{"compound": "Ca3GeBr8", "space_group": "R-3m", "method": "r²SCAN+rVV10 shifted to the HSE06 gap", "refractive index at long wavelengths": 1.93, "electronic permittivity": 3.74, "refractive index at 589 nm": 2.00, "birefringence at long wavelengths": 0.054, "birefringence at 589 nm": 0.061, "Abbe number": 21}